Calculated properties

Hf-Rh-Pt-Zn compound HfRhPtZn [I-4m2, no. 119], neutral Pt vacancy, 32-atom supercell
functional: MS-B86bl
density of states within about 0.4 eV of the Fermi level: 0.343 states/eV per atom

calcium platinum silicide CaPtSi [P213, no. 198], (001) surface plane, d_slab = 12.6 Å
functional: r2SCAN+SOC
remark: doubtful: it includes the strain energy of another functional's geometry
surface energy: 1.38 J/m²

magnesium zinc telluride MgZn2Te3 [Cmc21, no. 36], neutral Mg vacancy, 24-atom supercell
functional: RS-DDH
remark: doubtful
net spin moment of the cell: 0.500 μB
largest spin moment on one atom: 0.177 μB

hafnium zirconium titanium nitride Hf8ZrTi3N4 [C2/m, no. 12]
functional: PET-MAD-S 1.6 (machine-learned potential)
formation energy: -0.97 eV per atom

Hf5Ti3C8 [C2/m]
functional: MS-PBEl
remark: doubtful: it includes the strain energy of another functional's geometry
energy of mixing from TiC and HfC in the P63/mmc structure: 32.78 meV/atom

Ag3PSe4 [Pmn21], Bi substituting for P, 1 in 4
functional: LDA
remark: doubtful: it includes the strain energy of another functional's geometry
substitution energy: 0.63 eV

CoPd3 [P4/mmm], (110) surface, 3.8 Å film
functional: PBEsol+DMFT
calculated band gap: 0.00 eV

(10-11) Sb3Te2 surface [R-3m, no. 166], d_slab = 10.9 Å
functional: vdW-DF-C09
work function: 4.69 eV

strontium calcium silicide SrCa3Si2 [Pmc21, no. 26]
functional: PET-OMat-S+D3(BJ) (machine-learned potential)
bulk modulus: 38 GPa

hafnium titanium platinum sulfide HfTiPtS6 [P3m1, no. 156], neutral S antisite on the Pt site, 36-atom supercell
functional: r2SCAN+D3(BJ)
calculated gap between filled and empty levels: 0.122 eV

Hf-Pd-Ni-Al compound Hf2PdNi3Al2 [P-4m2, no. 115], neutral Ni antisite on the Hf site, 32-atom supercell
functional: HISS
density of states within about 0.4 eV of the Fermi level: 0.424 states/eV per atom

cerium palladium antimonide CePdSb2 [P4/nmm, no. 129], neutral Sb vacancy (4-fold site), 32-atom host supercell, chemical potentials taken from the elemental phases
functional: HSE06
remark: doubtful: it includes the strain energy of another functional's geometry
formation energy: 2.53 eV

zirconium manganese germanide ZrMnGe [Pnma, no. 62]
functional: r2SCAN
net magnetic moment: 0.98 μB per atom

V4SnC2Se [P-6m2, no. 187], B dopant on a C site, 1 of 8 replaced
functional: r2SCAN-L
remark: doubtful: it includes the strain energy of another functional's geometry
substitution energy: 0.29 eV

Y-Pt-Pd compound YPt2Pd3 [R-3m, no. 166], (0001) surface plane, d_slab = 14.0 Å
functional: r2SCAN+SOC
density of states within about 0.2 eV of the Fermi level: 0.708 states/eV per atom

CaLaAgSe3 [P21/m], neutral Ag vacancy, 24-atom cell
functional: r2SCAN+D4
calculated widest gap near the Fermi level: 1.210 eV
calculated gap between filled and empty levels: 0.000 eV